Calculated properties

r2SCAN+rVV10 run on non-crystalline 33.3Ga2O3-66.7ZnO (mol%) (remark: a learned potential made the glass; this method failed its lab check; its conductivities tend to be low) finished: AF thermal conductivity at 300 K = 0.798 W/(m K), α(300 K) = 0.304 mm²/s
r²SCAN run on amorphous Ni69Si31 (remark: a learned potential made the glass) finished: density = 7.476 g/cm3, average number of nearest neighbors per atom = 11.893, mean bond length = 2.470 angstrom, formation energy relative to the pure elements = -0.397 eV per atom
r²SCAN run on amorphous Sc2O3, C on O's site, mean over sites (remark: the same calculation in HSE06 failed its lab check; a learned potential made the glass) finished: trap level E_t − E_v (0/2−) = 2.58 eV, trap level E_t − E_v (+/2−) = 2.57 eV
r²SCAN run on non-crystalline Ge44Si16Se40 (remark: a learned potential made the glass) finished: static dielectric constant = 15.435
r2SCAN+rVV10 run on non-crystalline Ge26Se50Te24 (remark: a learned potential made the glass) finished: mean Born effective charge of germanium = 2.38 e, mean Born effective charge of selenium = -1.24 e, mean Born effective charge of tellurium = -0.02 e
r2SCAN+rVV10 run on non-crystalline 61.5Ga2O3-16.5In2O3-16.5ZnO-5.5Al2O3 (mol%) (remark: a learned potential made the glass; this method failed its lab check; its conductivities tend to be low) finished: κ_AF at 100 K = 0.459 W/(m K), κ_AF at 150 K = 0.610 W/(m K), κ_AF at 200 K = 0.712 W/(m K), κ_AF at 250 K = 0.783 W/(m K), κ_AF at 400 K = 0.894 W/(m K), κ_AF at 500 K = 0.928 W/(m K)
r2SCAN+rVV10 run on non-crystalline 93.6TiO2-6.4Y2O3 (mol%) (remark: a learned potential made the glass; this method failed its lab check; its conductivities tend to be low) finished: κ_AF at 600 K = 1.40 W/(m K)
r2SCAN+rVV10 run on non-crystalline Ge28Si24As8Se40 (remark: a learned potential made the glass) finished: isochoric specific heat capacity from harmonic phonons at 500 K = 0.372 J g⁻¹ K⁻¹, isochoric specific heat capacity from harmonic phonons at 600 K = 0.376 J g⁻¹ K⁻¹